Formula	Symmetry	System	Theory	Mean distance to the nearest neighbour [Å]	Distance between the film's outermost nuclei [Å]	Shortest distance between two atoms [Å]
Sc₅Co(100) surface	#12	15.2 Å thick	r²SCAN	2.751	13.41	2.580